RaHfS3 (Amm2), neutral O interstitial, 30-atom cell by DSH => calculated widest DOS gap near the Fermi level EF 1.767 eV, calculated energy gap between occupied and unoccupied states 1.767 eV